gaseous MgCpPh, name: (cyclopentadienyl)(phenyl)magnesium
functional: ωB97X-D3(BJ)
length of the shortest bond between central Mg and ligand C: 2.074 Å
longest centre–ligand distance r_max(Mg–C): 2.314 Å
∠(C–Mg–Cp_cent): 180 degrees